Compound & System & Method & Remark & Segregation energy from the film's middle (negative if favorable) [eV per Y] \\
\hline
slab model of the orthorhombic Pca21 Hf$_{0.5}$Zr$_{0.5}$O$_{2}$ (010) surface (free-standing, 6 cation layers) & polar axis c, Hf and Zr in alternate planes, 2×1 cell, bare, doped with 2 Y for Hf and 1 O vacancy per 53 Å² cell, dopants in the outermost cation layer & LDA on r2SCAN+rVV10 geometries & the same calculation in r2SCAN+rVV10 missed its lab check; includes a rearrangement of a face with the dopants in the middle & -0.072 \\
freestanding HfO$_{2}$ membrane with (101) faces and 6 cation layers, derived from the tetragonal P42/nmc polymorph & indexed on a 3.6 × 3.6 × 5.2 Å cell, with 2 H2O taken up on each face, doped with 2 Y for Hf and 1 O vacancy per 45 Å² cell, dopants in the outermost cation layer at the face with the lower vacuum level before doping & one-shot HSE06 on r2SCAN+rVV10 orbitals and geometries & the same calculation in r2SCAN+rVV10 missed its lab check; includes the doped film's leaving its phase; the doped film is only metastable with the dopants in the middle & -0.397 \\
free-standing ($\bar{1}$11) slab of monoclinic (P21/c) ZrO$_{2}$ with 6 cation layers & unpassivated, 1 Y on Zr sites plus 1 interstitial H per 44 Å² surface cell, dopants in the subsurface cation layer & one-shot HSE06 on r2SCAN+rVV10 orbitals and geometries & the same calculation in r2SCAN+rVV10 missed its lab check & 0.030 \\